Computed values

Crystal  Symmetry  Case  Theory  Remark  Result
the gas-phase dissociative electron attachment e⁻ + Hf(OMe)4(PH3) → Hf(OMe)3(PH3)⁻ (as loosely held pieces) + OCH3  -  -  r2SCAN-D4//ωB97X-D3(BJ)  not checked against measurements  thermochemical threshold energy at 0 K 4.57 eV
amorphous SiO2 surface bearing 4.1 OH groups per nm²  -  reaction O-H* + MoO2Cl2 → O-MoO2Cl* + HCl at a full inhibitor layer of 1,3-dimethylimidazol-2-ylidene (bound by IMe + H* → C5H9N2*; 0.7 per nm²), A = 1.45 nm² per cell  r2SCAN+rVV10  one patch of a glass that a learned potential made; the slab has a lower form  Bader charge of the reacting H atom at the transition state 0.50 e; Bader charge of the reacting Mo atom at the transition state 2.59 e; Bader charge of the reacting Cl atom at the transition state -0.58 e
alpha-RhBi2  -  r2SCAN-optimized geometry with lattice parameters b < a < c  r2SCAN with spin–orbit coupling  its Fermi surface is small, so slight doping could change this greatly  product ρλ of resistivity and mean free path (constant mean free path, from the conductivity's mean over directions) 176 ×10⁻¹⁶ Ω m²
amorphous In-Ga-Zn oxide (In:Ga:Zn = 10:1:1)  -  In atom (bonded to 5 O; to 6 O without the defect; 2.90 Å from the defect) at interstitial H (charge -1; as H on metal; nearest metals In at 1.8 Å, In at 2.1 Å, In at 2.9 Å, In at 2.9 Å and In at 3.2 Å)  LAK on r2SCAN geometries  such values missed their lab check, which had only other elements; a learned potential made the glass; usually not the lowest form at this charge  quadrupole coupling C_Q of ¹¹⁵In -296 MHz
a free-standing (001) film of 6 cation layers cut from monoclinic (P21/c) ZrO2  -  with 3 H2O taken up on each face per 27 Å² cell  HSE06 on r2SCAN+rVV10 geometries  not checked against measurements; some molecules are loosely bound and turn easily; sensitive to the arrangement of H  magnitude of the difference between its faces' vacuum levels 1.00 eV; change in ionisation energy from the bare film (from the bulk band edge, mean of both faces) -1.00 eV
amorphous InGaZnO4 (a-InGaZnO4)  -  Ga atom (bonded to 4 O; 3.64 Å from the defect) at interstitial H (charge -1; as a hydroxyl; nearest metals Zn at 2.2 Å, Ga at 2.2 Å, Ga at 2.6 Å, Zn at 2.8 Å and In at 3.1 Å)  HSE06 on r2SCAN geometries  such values missed their lab check; a learned potential made the glass; metals trap two of the electrons, and in HSE06 such forms are almost never as stable as charge +1; includes a lasting rearrangement of the glass  quadrupole coupling C_Q of ⁷¹Ga 7.1 MHz
amorphous Si3N4 with 4.3 NH2 and 4.3 NH per nm²  -  reaction [C2H3O2]* + Hf(MeCp)2Me2 → Me* + [C2H3O2]Hf(MeCp)2Me (Hf(MeCp)2Me2 = dimethylbis(methylcyclopentadienyl)hafnium) at a full inhibitor layer of acetic acid (bound by AcOH + NH2* → C2H3O2* + NH3; 4.3 per nm²), less one molecule per cell,, 1.16 nm² cell  r2SCAN+rVV10  not checked against measurements; from a constrained structure, not a true saddle; its edge-sharing tetrahedra may be unusually reactive; one patch of a glass that a learned potential made; the slab has a lower form  transition-state energy (relative to the separated reactants) 0.77 eV
the gas-phase dissociation CHFCl⁺ → CHCl + F⁺  -  -  ωB97M-V//ωB97X-D3(BJ)  not checked against measurements; a ground state's spin is unsure  dissociation energy at 0 K 13.90 eV
anatase TiO2  I41/amd  Mn on Ti's site, in its lowest form at each charge  DFT (r2SCAN)  the supercell may bias an open shell's anisotropy; not checked against measurements  lowest principal value of the elastic dipole (positive if it expands the crystal) (charge -2, Fermi level at the valence band top) 4.2 eV; middle principal value of the elastic dipole (positive if it expands the crystal) (charge -2, Fermi level at the valence band top) 10.8 eV; highest principal value of the elastic dipole (positive if it expands the crystal) (charge -2, Fermi level at the valence band top) 10.8 eV
Si0.5Ge0.5(100)-(2×1), with one Cl on each dimer atom  -  etch step (*Ge)(*GeCl)(*Si)SiCl + Cl(g) → (*Ge)(*Si)SiCl2 + *GeCl• (Cl• breaking the Si-Ge dimer bond, from the Si side), 1.22 nm² cell  r2SCAN+rVV10  not checked against measurements; one random arrangement of the alloy; without the halogen atom's spin-orbit coupling  adsorption energy before reaction (negative if bound) -0.26 eV; reaction energy (from the separated reactants to the product) -1.91 eV
clean 2×1-reconstructed Si(001) surface  -  band of the Si-Si stretch of SiH2 bonded to Cl and Si (mixed with the motion of the slab's own bonds; one mode per cell) at the reacting site after the step SiH3Cl(g) → SiH2Cl* + H* (at the two atoms of one dimer (bare Si and bare Si)), in-plane cell area of 2.4 nm²  DFT (PBEsol)  the product may have lower forms  mean length of the stretching bonds 2.337 Å
solid Ga(C4H11N)(Me)Cl2 (C4H11N has SMILES CC(C)(C)N)  -  molecular crystal, space group P212121, 4 formula units per primitive cell, hypothetical packing copied from the Al analogue  r2SCAN+rVV10//rev-vdW-DF2  the same calculation in rev-vdW-DF2 missed its lab check on differences between like compounds  static sublimation energy (no vibrations) 121.2 kJ/mol; sublimation enthalpy at 298 K 115.8 kJ/mol
Ta-doped SnO2 (P42/mnm, 2.08% of Sn sites substituted, 5.7×10²⁰ cm⁻³)  -  periodic charge-neutral doping, pristine r2SCAN lattice constants, SOC not included  DFT (r2SCAN)  not checked against measurements  Fermi level above the conduction band edge 0.878 eV
amorphous In-Zn oxide (In:Zn = 1:1)  -  O atom (bonded to 2 In and 1 Zn; to 3 In and 1 Zn without the defect; 3.63 Å from the defect) at an O vacancy holding one H (charge -1; as H on metal; the missing O was bonded to 2 In and 1 Zn; nearest metals In at 1.6 Å, In at 1.8 Å, Zn at 2.3 Å, In at 3.2 Å and In at 3.3 Å)  LAK on r2SCAN geometries  such values missed their lab check; a learned potential made the glass; the structure isn't a minimum in HSE06; it may ionize in a larger cell; metals trap two of the electrons, and in HSE06 such forms are almost never as stable as charge +1; the sign means little, as η is near 1  quadrupole coupling C_Q of ¹⁷O -3.12 MHz
CH3CHCH(ads) → CH3CCH(ads) + H(ads) on the W(110) surface  -  -  harmonic transition-state theory on RPBE//rev-vdW-DF2  the saddle is mainly another motion than the bond's breaking  log10 of the forward rate constant in s⁻¹ (200 °C) 12.4; log10 of the forward rate constant in s⁻¹ (300 °C) 12.4; log10 of the forward rate constant in s⁻¹ (400 °C) 12.4; log10 of the backward rate constant in s⁻¹ (300 °C, per site at unit coverages) 0.0
gas-phase reaction HfCl(OiPr)3 → HfCl(OiPr)2 + OiPr  -  -  CCSD(T)//PBE0-D3(BJ)  not checked against measurements  bond dissociation enthalpy at 298 K 520.0 kJ/mol